compound; symmetry; system; functional; remark; result
NiCu intermetallic; C2/m, no. 12; (100) surface plane, 6.2 Å thick film; GGA-PBEsol; -; "electronic density of states near the Fermi level (within about 0.2 eV) 1.075 states/eV per atom; spin polarization P close to the Fermi level -56.08 %; maximum local spin moment 0.478 Bohr magnetons"
ZrTaS2Se2; Pm, no. 6; isolated sheet, 3 ML; r2SCAN+D3(BJ); doubtful; electronic density of states near the Fermi level (within about 0.2 eV) 0.396 states/eV per atom